rhombohedral Mg6ZnO7 [R-3m] (-1% strain applied along the [11-20] axis) was studied in PBEsol, where its mh* (harmonic average over directions) equals 1.508 m₀, its E_strain equals 0.857 meV/atom and its stress along the uniaxial loading direction (positive for tension) equals -2.985 GPa. tetragonal NaBiHf2O6 [P4mm] was studied in r2SCAN (remark: doubtful), where its mh* (harmonic average over directions) equals 1.804 m₀. tetragonal BaCaOSe [P4/mmm] (under an applied pressure of 1.5 GPa) was studied in PBE (remark: doubtful), where its mh* (harmonic average over directions) equals 1.080 m₀. Within PBE, trigonal HfZrSnO6 [P3m1] is found to have a mh* (harmonic average over directions) of 0.983 m₀. GaInO3 [C2/m] was studied in optB86b-vdW (remark: doubtful), where its mh* (harmonic average over directions) equals 0.671 m₀. Within r2SCAN, monoclinic WMoO6 [P2_1] (remark: doubtful) is found to have a mh* (harmonic average over directions) of 1.635 m₀. tetragonal NiF2 [P4_2/mnm] (lattice parameters set to MnF2 values) was studied in PBE (remark: doubtful), where its mh* (harmonic average over directions) equals 9.096 m₀. HgPNI2 [Amm2] (at 2 GPa) was studied in optB88-vdW, where its mh* (harmonic average over directions) equals 0.906 m₀. Within PBEsol, 3C-GeC (+2% isotropic strain within the (001) plane) is found to have a mh* (harmonic average over directions) of 0.339 m₀, an E_strain of 10.11 meV/atom and an average in-plane stress (σxx + σyy)/2 (tensile > 0) of 6.728 GPa. α-Si3N4 [P31c] was studied in PBEsol (remark: doubtful), where its mh* (harmonic average over directions) equals 1.367 m₀. HfSi6C7 [R3m] was studied in PBE, where its mh* (harmonic average over directions) equals 0.956 m₀. Within PBEsol, monoclinic YGaAl2O6 [Cm] (remark: doubtful) is found to have a mh* (harmonic average over directions) of 3.863 m₀. Within GFN1-xTB (tight binding), B6N5P [R3] is found to have a mh* (harmonic average over directions) of 1.333 m₀, a shear modulus (VRH average) of 273.3 GPa, an aggregate Young's modulus Y (VRH) of 637.2 GPa, an elastic stiffness coefficient c11 of 717.3 GPa and an elastic stiffness coefficient c12 of 148.7 GPa. Within PBEsol, rhombohedral MgCdSn2O6 [R3] is found to have a mh* (harmonic average over directions) of 2.294 m₀. Within PBE, an isolated sheet of ZnBi2Te4 (ε_biax = +1.2% in plane) is found to have a mh* (harmonic average over directions) of 0.425 m₀, an E_strain of 1.760 meV/atom and a mean normal membrane stress (tension positive) of 1.036 N/m. Within LDA, monoclinic Al2Ga2SiO8 [C2/m] is found to have a mh* (harmonic average over directions) of 3.175 m₀.